First-principles data

With r2SCAN molecular dynamics, we obtain for one impact of a neutral 25 eV F atom on Cl-passivated 2×1 Si(100) surface with each dimer atom capped by a single Cl (normal incidence, aim point 0.1 Å from the highest-lying Si, line–atom distances 0.75 Å (Cl, 1.9 Å above top) and 0.10 Å (Si, at top), 0 K slab, depth = distance below the highest host atom, negative when above) (remark: one trajectory, not a mean) a kinetic energy of the projectile (at 22.5 fs) of 14.54 eV, a kinetic energy of the projectile (at 27.7 fs) of 14.17 eV, a kinetic energy of the projectile (at 59.8 fs) of 4.29 eV, a kinetic energy of the projectile (at 138.5 fs) of 0.94 eV, a kinetic energy of the projectile (at 276.7 fs) of 0.87 eV and a kinetic energy of the projectile (at 363.2 fs) of 0.16 eV.